Within r²SCAN+rVV10, the Pd(111) surface carrying 7.6 adsorbed bromine atoms per nm², with no termination before adsorption (0.79 nm² cell) (remark: a rebuilt layer, which a real surface needn't reach; from a provisional projection; its electronic state is in doubt; r2SCAN+rVV10's magnetism here may be an artefact) is found to have a mean ICOHP in the starting surface of the palladium–palladium back bonds that remain intact, surface Pd subsequently bonded to 1 added Br of -0.91 eV and a back-bond strength as mean ICOHP after modification, intact Pd–Pd bonds of surface Pd bonded to 1 added Br of -0.85 eV.